Simulation summary

half-Heusler hafnium nickel tin was studied in r2SCAN+SOC, where its depth of the split-off band below the valence-band maximum equals 0.10 eV, its valence-band spin splitting equals 0.00 meV and its conduction band spin-splitting energy equals 0.00 meV.